First-principles data

We ran PBEsol on the (11-20) surface of InMnGaF6 (indium manganese gallium fluoride) (P312) (8.1 Å thin film) and found that its ionisation energy is 5.4 eV.